First-principles data

Calculations on orthorhombic Ni3Ir2Cu [Fddd] with r²SCAN yield a magnitude of ms(Ir) with SOC of 0.35 Bohr magnetons and a net spin moment μS from a spin-orbit calculation of 2.38 μB per formula unit.